Sr2LaNpP4 (strontium lanthanum neptunium phosphide) in P2/m, No. 10 was studied in r2SCAN+rVV10, where its nearest neighbours (Np–P) equals 2.74 Å, its nearest neighbours (La–P) equals 2.96 Å and its nearest neighbours (Sr–P) equals 3.04 Å.

Within DFT-r2SCAN, AuGeP in R3m is found to have a nearest neighbours (Au–P) of 2.33 Å and a nearest neighbours (Ge–P) of 2.34 Å.

Nb5Al3B (niobium aluminum boride) in P6_3/mcm, No. 193 was studied in DFT-r2SCAN, where its nearest neighbours (Nb–B) equals 2.31 Å, its nearest neighbours (Nb–Nb) equals 2.65 Å and its nearest neighbours (Nb–Al) equals 2.74 Å.

L21 Fe2MnSi was studied in DFT-r2SCAN, where its nearest neighbours (Fe–Mn) equals 2.41 Å and its nearest neighbours (Fe–Si) equals 2.41 Å.

Within DFT-r2SCAN, the Nb-Ni-Ir compound Nb2NiIr in P4/mmm, No. 123 is found to have a nearest neighbours (Nb–Ir) of 2.76 Å and a nearest neighbours (Nb–Ni) of 2.76 Å.

Within DFT-r2SCAN, BaCo2Sn8 in Cccm is found to have a nearest neighbours (Co–Sn) of 2.55 Å, a nearest neighbours (Sn–Sn) of 2.91 Å and a nearest neighbours (Ba–Sn) of 3.55 Å.

Within r2SCAN+rVV10, C16H12Cl4N2 in P2_1/c, No. 14 is found to have a nearest neighbours (C–H) of 1.08 Å, a nearest neighbours (C–N) of 1.30 Å, a nearest neighbours (C–C) of 1.38 Å and a nearest neighbours (C–Cl) of 1.72 Å.

Within DFT-r2SCAN, Sr2Pd5Si4 (strontium palladium silicide) in Cmce, No. 64 is found to have a nearest neighbours (Pd–Si) of 2.41 Å and a nearest neighbours (Sr–Pd) of 3.13 Å.

Within DFT-r2SCAN, the Ba-Ca compound Ba5Ca in Cmmm, No. 65 is found to have a nearest neighbours (Ba–Ca) of 4.20 Å and a nearest neighbours (Ba–Ba) of 4.29 Å.

Within DFT-r2SCAN, Rb2Sr2IrO6 (rubidium strontium iridium oxide) in C2/m, No. 12 is found to have a nearest neighbours (Ir–O) of 1.96 Å, a nearest neighbours (Sr–O) of 2.47 Å and a nearest neighbours (Rb–O) of 2.80 Å.

Within DFT-r2SCAN, Na4ZnU3N8 (sodium zinc uranium nitride) in R-3m, No. 166 is found to have a nearest neighbours (U–N) of 2.17 Å, a nearest neighbours (Zn–N) of 2.37 Å and a nearest neighbours (Na–N) of 2.52 Å.

Sc3AgC (scandium silver carbide) in Imma, No. 74 was studied in DFT-r2SCAN, where its nearest neighbours (Sc–C) equals 2.26 Å and its nearest neighbours (Sc–Ag) equals 2.78 Å.

Within DFT-r2SCAN, Mg2CoIrAs2 (magnesium cobalt iridium arsenide) in Ibam, No. 72 is found to have a nearest neighbours (Co–As) of 2.40 Å, a nearest neighbours (Ir–As) of 2.57 Å and a nearest neighbours (Mg–As) of 2.69 Å.

C8H5NO in P21/c was studied in r2SCAN+rVV10, where its nearest neighbours (C–H) equals 1.08 Å, its nearest neighbours (C–N) equals 1.16 Å, its nearest neighbours (C–O) equals 1.22 Å and its nearest neighbours (C–C) equals 1.39 Å.

K3NaU2Se6 (potassium sodium uranium selenide) in C2/m, No. 12 was studied in r2SCAN+rVV10, where its nearest neighbours (U–Se) equals 2.85 Å, its nearest neighbours (Na–Se) equals 3.03 Å and its nearest neighbours (K–Se) equals 3.19 Å.

the Sr-In compound Sr28In11 in Imm2, No. 44 was studied in DFT-r2SCAN, where its nearest neighbours (Sr–In) equals 3.34 Å.

Within DFT-r2SCAN, CdSO3 in R-3, No. 148 is found to have a nearest neighbours (S–O) of 1.54 Å and a nearest neighbours (Cd–O) of 2.25 Å.

SrSnTe2 in R-3m was studied in r2SCAN+rVV10, where its nearest neighbours (Sn–Te) equals 3.22 Å and its nearest neighbours (Sr–Te) equals 3.32 Å.

BaZnOSe in Cmcm, No. 63 was studied in DFT-r2SCAN, where its nearest neighbours (Zn–O) equals 1.98 Å, its nearest neighbours (Zn–Se) equals 2.44 Å and its nearest neighbours (Ba–O) equals 2.90 Å.

Within DFT-r2SCAN, ScRuIrAl in F-43m is found to have a nearest neighbours (Ru–Al) of 2.68 Å, a nearest neighbours (Sc–Ir) of 2.68 Å and a nearest neighbours (Sc–Ru) of 2.68 Å.

Within DFT-r2SCAN, the Pd-Zn-Al compound Pd2ZnAl2 in P4/mbm, No. 127 is found to have a nearest neighbours (Pd–Al) of 2.53 Å and a nearest neighbours (Pd–Zn) of 2.67 Å.

the Sc-Cd compound ScCd7 in Cmcm, No. 63 was studied in DFT-r2SCAN, where its nearest neighbours (Cd–Cd) equals 2.92 Å and its nearest neighbours (Sc–Cd) equals 3.12 Å.

Ni2RhCu2 in C2/m was studied in DFT-r2SCAN, where its nearest neighbours (Cu–Cu) equals 2.49 Å, its nearest neighbours (Ni–Cu) equals 2.52 Å and its nearest neighbours (Ni–Rh) equals 2.53 Å.

Within DFT-r2SCAN, the Ta-Fe-Rh compound Ta4FeRh in P4/mcc, No. 124 is found to have a nearest neighbours (Fe–Fe) of 2.54 Å, a nearest neighbours (Rh–Rh) of 2.54 Å and a nearest neighbours (Ta–Fe) of 2.61 Å.